Computed values

formula  case  method  remark  log10 of the net rate per site in s⁻¹ at 150 °C, ignoring competing reactions  log10 of the net rate per site in s⁻¹ at 250 °C, ignoring competing reactions  log10 of the net rate per site in s⁻¹ at 350 °C, ignoring competing reactions  log10 of the net rate per site in s⁻¹ at 450 °C, ignoring competing reactions
amorphous Si3N4 with 4.3 F and 4.3 NH per nm²  reaction RuO4 → RuO4* (in which the surface's N-Si bond parts), 1.16 nm² cell, gas at 10 Pa  transition-state theory on rev-vdW-DF2//r2SCAN+rVV10  this method missed its lab check on sticking probabilities; its edge-sharing tetrahedra may be unusually reactive; one patch of a glass that a learned potential made; the product can fall back, so it assumes a further step that takes 1 s; the slab has a lower form; with estimated vibrations  -14.6  -14.4  -14.2  -14.0